| crystal | symmetry | case | method | result |
|---|---|---|---|---|
| SrBa3S4 | R-3m | on the lattice of SrPb3S4 | hybrid DFT (HSE06) | theoretical smallest direct gap 2.936 eV |
| RbK4AuP2 | R-3m | - | MS1 | theoretical smallest direct gap 1.712 eV |
| CaKAs | P4/nmm, tetragonal | - | evGW0@r²SCAN | theoretical smallest direct gap 2.726 eV |
| In₂Pb₃O₅Se | P4/mmm, tetragonal | - | HSE12s | theoretical smallest direct gap 1.307 eV; hole mass (harmonic mean over directions) 0.443 m_e |